Computed values

compound & space group & case & theory & remark & defect formation energy [eV] \\
\hline
Sr2As & I4/mmm & neutral Sr vacancy (8-fold site), 30-atom cell, As-rich & PBEsol & doubtful & -1.49 \\